Calculated properties

Crystal, System, Functional, Remark, Result
amorphous In-Ga-O with In:Ga = 1:2, "O atom (bonded to 1 In and 2 Ga at 1.82 to 2.14 Å), defect-free, quenched sample 6", HSE06 on r²SCAN geometries, such values missed their lab check; a learned potential made the glass, C_Q(¹⁷O) 4.52 MHz
amorphous In-Ga-Zn oxide (In:Ga:Zn = 3:2:1), "O atom (bonded to 3 In and 1 Ga; to 3 In without the defect; 2.24 Å from the defect) at an O vacancy holding two H (charge +2; as one H on metal and a hydroxyl; the missing O was bonded to 1 In, 1 Ga and 1 Zn; nearest metals Zn at 1.9 Å, Ga at 1.9 Å, In at 2.3 Å, Ga at 3.3 Å and In at 3.7 Å)", HSE06 on r²SCAN geometries, such values missed their lab check; a learned potential made the glass, C_Q(¹⁷O) -1.97 MHz
amorphous In-Ga-Zn oxide (In:Ga:Zn = 1:1:2), "O atom (bonded to 2 In, 1 Ga and 1 Zn; 3.91 Å from the defect) at an O vacancy with one H 2.4 Å away (charge -1; as H on metal; the missing O was bonded to 1 In, 1 Ga and 2 Zn; the metals nearest to the vacant site are Zn at 1.5 Å, Zn at 1.6 Å, In at 2.0 Å, Ga at 3.0 Å and Ga at 3.6 Å)", LAK on r²SCAN geometries, "such values missed their lab check; a learned potential made the glass; it may ionize in a larger cell; metals trap two of the electrons, and in HSE06 such forms are almost never as stable as charge +1; includes a lasting rearrangement of the glass", C_Q(¹⁷O) 2.06 MHz
amorphous In-Ga-O with In:Ga = 1:1, "O atom (bonded to 2 In and 2 Ga; 3.76 Å from the defect) at interstitial H (charge -1; as a hydroxyl; nearest metals Ga at 2.4 Å, In at 2.7 Å, In at 2.8 Å, Ga at 3.0 Å and Ga at 3.1 Å)", LAK on r²SCAN geometries, "such values missed their lab check; a learned potential made the glass; it may ionize in a larger cell; metals trap two of the electrons, and in HSE06 such forms are almost never as stable as charge +1", C_Q(¹⁷O) 2.28 MHz
amorphous In-Zn-O with In:Zn = 2:1, "O atom (bonded to 4 In; 3.79 Å from the defect) at interstitial H (charge -1; as H on metal; nearest metals In at 1.8 Å, In at 2.1 Å, In at 2.4 Å, Zn at 3.0 Å and Zn at 3.1 Å)", DFT (r2SCAN), such values missed their lab check; a learned potential made the glass; usually not the lowest form at this charge, C_Q(¹⁷O) 1.86 MHz; EFG tensor asymmetry 0.55
amorphous oxide with a metal composition of In:Ga:Zn = 1:2:1, "O atom (bonded to 1 In and 2 Zn; 3.13 Å from the defect) at interstitial H (charge -1; as H on metal; nearest metals Ga at 1.6 Å, Ga at 2.7 Å, Ga at 2.9 Å, Zn at 3.2 Å and Zn at 3.4 Å)", HSE06 on r²SCAN geometries, such values missed their lab check; a learned potential made the glass; usually not the lowest form at this charge, C_Q(¹⁷O) 5.63 MHz
amorphous Ga-Zn-O with Ga:Zn = 1:2, "O atom (bonded to 2 Ga and 1 Zn at 1.82 to 1.90 Å), defect-free, quenched sample 3", HSE06 on r²SCAN geometries, such values missed their lab check; a learned potential made the glass, C_Q(¹⁷O) 4.74 MHz
amorphous oxide with a metal composition of In:Ga:Zn = 5:1:3, "O atom (bonded to 2 In and 2 Zn; 3.43 Å from the defect) at an O vacancy holding one H (charge -1; as H on metal; the missing O was bonded to 2 In and 2 Zn; nearest metals Zn at 1.7 Å, Zn at 2.0 Å, In at 2.3 Å, In at 2.4 Å and Ga at 3.5 Å)", LAK on r²SCAN geometries, "such values missed their lab check; a learned potential made the glass; it may ionize in a larger cell; metals trap two of the electrons, and in HSE06 such forms are almost never as stable as charge +1", C_Q(¹⁷O) 1.32 MHz